Computed values

HSE06 run on a regular Si-Si bond near the interface of SiO2 on Si(110) (model 2), 1.8 Å into the Si from interface 2, at a site bonded to 1 O + 3 Si (remark: one site in one model; shallow levels aren't counted) finished: stable charge across the gap of Si = 0.00 e